DFT results

Ca3S2BrCl (space group Cm) was studied in HSE06, where its bulk modulus equals 32 GPa. Bi2 Ca2 O7 (space group P-1, #2) was studied in SOGGA11-X, where its calculated smallest direct gap equals 4.409 eV. Within rSCAN, Al1 Ca1 Li1 (space group P-62m, #189) (remark: doubtful) is found to have a density of states within about 0.2 eV of the Fermi level of 0.944 states/eV per atom. Within HSE06, In3 Nb1 S4 (space group I-43m, #217) is found to have a calculated smallest direct gap of 2.626 eV. KRbRuSe2Cl4 (space group I-4m2) was studied in PBEsol (remark: without LO-TO splitting), where its highest zone-center phonon equals 325 cm⁻¹. Within PBEsol, C2 Mg1 Sc2 (space group P-3m1, #164) is found to have a density of states within about 0.2 eV of the Fermi level of 0.060 states/eV per atom. Within vdW-DF2, Bi1 Ga1 O2 S1 (space group P4mm, #99) is found to have a volume of 17.9 Å³ per atom. Within rSCAN, Ge1 Hg1 Rb2 Se4 (space group I-42m, #121) (-0.5% biaxial strain in the (100) plane) is found to have a calculated band gap of 1.89 eV. Within PBEsol, Hf4 Pd1 Pt1 (space group P4/mmm, #123) (+2.4% uniaxial strain along [001]) (remark: doubtful) is found to have an energy relative to the unstrained cell of 2.940 meV/atom. TaNi5 (space group F-43m) (+2.4% uniaxial strain along [111]) was studied in r2SCAN (remark: without LO-TO splitting), where its highest zone-center phonon equals 455 cm⁻¹. BaSrIrNiO6 (space group F-43m) was studied in TPSS (remark: doubtful), where its electron effective mass equals 5.30 electron masses. Within PBEsol, layered hexagonal MgMoN2 (+4.5% biaxial strain in the (10-10) plane, other dimensions held) is found to have a lowest optical phonon at the zone centre (negative if imaginary) of 93.00 cm⁻¹, a mean electronic relative permittivity of 12.04 and a long-wavelength refractive index (mean over directions) of 3.470. Within LDA, Nb2Ru5Ir (space group Amm2) (on the lattice of V2Ru5Ir) is found to have a density of states within about 0.2 eV of the Fermi level of 1.167 states/eV per atom. ordered InP0.2As0.8 (space group I-4m2, #119) was studied in r2SCAN (remark: doubtful: the gap is so narrow that the bands may be inverted), where its hole mass (harmonic mean over directions) equals 0.051 m_e. MgScCu2 (space group P63/mmc) was studied in PBEsol, where its lowest optical phonon at the zone centre (negative if imaginary) equals 99.08 cm⁻¹, its resistivity from phonons at 300 K (in the basal plane) equals 22.34 μΩ cm, its resistivity from phonons at 300 K (along c) equals 16.14 μΩ cm, its electron-phonon coupling constant λ equals 0.358 and its electrons' mean free path at 300 K equals 6.000 nm. Within r2SCAN, Cl1 K2 Li1 O1 (space group P4/mmm, #123) is found to have a calculated band gap of 2.82 eV. As5 Ga1 Sc4 (space group Imm2, #44) (on the lattice of In4GaAs5) was studied in PET-OMat-S (machine-learned potential), where its lowest optical phonon at the zone centre (negative if imaginary) equals 36.96 cm⁻¹. Ag2 I6 In1 Y1 (space group R3, #146) was studied in LDA, where its formation energy equals -1.07 eV per atom. Within HSE06, Ru2 Si1 Zr1 (space group Fm-3m, #225) (-1% uniaxial strain along [001]) is found to have a calculated smallest direct gap of 0.870 eV. Within PBEsol, Ag1 Au1 Mg2 (space group P4/mmm, #123) is found to have a lowest optical phonon at the zone centre (negative if imaginary) of 50.76 cm⁻¹, a resistivity from phonons at 300 K (in the basal plane) of 4.982 μΩ cm, a resistivity from phonons at 300 K (along c) of 5.057 μΩ cm, an electron-phonon coupling constant λ of 0.289 and an electrons' mean free path at 300 K of 20.02 nm. B1 Ga1 P2 (space group R3m, #160) (+3% uniaxial strain along [1-100]) was studied in r2SCAN+D3(BJ), where its lattice constant c equals 17.48 Å, its density equals 3.715 g/cm³, its mean distance to the nearest neighbour equals 2.070 Å, its shortest distance from P to its first shell of neighbours equals 1.954 Å, its longest distance from P to its first shell of neighbours equals 2.328 Å and its mean transverse strain equals -0.484 %. ordered InP0.5As0.5 (space group R-3m, #166) was studied in PBEsol, where its volume equals 27.0 Å³ per atom. YTi2Al6 (space group P6/mmm) was studied in MACE-MPA-0 (machine-learned potential), where its shear modulus (Hill average) equals 60.49 GPa, its Young's modulus (Hill average) equals 146.9 GPa, its elastic constant C11 equals 162.4 GPa, its elastic constant C12 equals 39.83 GPa, its elastic constant C13 equals 56.97 GPa and its elastic constant C33 equals 137.9 GPa. Nb2MoW (space group Ama2) was studied in PET-OMat-S (machine-learned potential), where its bulk modulus equals 213 GPa. Nb5Mo3 (space group P4/mmm) was studied in r2SCAN (remark: without LO-TO splitting), where its highest zone-center phonon equals 250 cm⁻¹. Ir1 Rh2 Ti3 (space group P4/mmm, #123) was studied in vdW-DF-cx, where its density of states within about 0.2 eV of the Fermi level equals 1.129 states/eV per atom. Within r2SCAN, WMoRh2 (space group Pmmm) is found to have a volume of 14.6 Å³ per atom. Within r2SCAN, Au1 C2 Sn1 Ti4 (space group P-6m2, #187) (on the lattice of V4AuSnC2) is found to have a resistivity from phonons at 300 K (in the basal plane) of 33.67 μΩ cm, a resistivity from phonons at 300 K (along c) of 59.05 μΩ cm and an electrons' mean free path at 300 K of 4.901 nm. NaSrSCl (space group R3m) was studied in PBEsol, where its elastic constant C33 equals 34.99 GPa, its elastic constant C44 equals 11.65 GPa, its Poisson's ratio (Hill average) equals 0.273, its longitudinal speed of sound in a polycrystal equals 4.050 km/s, its transverse speed of sound in a polycrystal equals 2.264 km/s and its elastic Debye temperature equals 254.7 K. Within HSE06, KAlTe2 (space group I4/mcm) is found to have a calculated band gap of 2.51 eV. Within r2SCAN, aluminum monosulfide (AlS) (space group Pnnm, #58) is found to have a volume of 23.1 Å³ per atom. beta-SrGeP2O8 (+0.5% uniaxial strain along [010]) was studied in HSE06+BSE, where its binding energy of the lowest direct exciton equals 1.219 eV and its refractive index at 589 nm with excitons equals 1.747.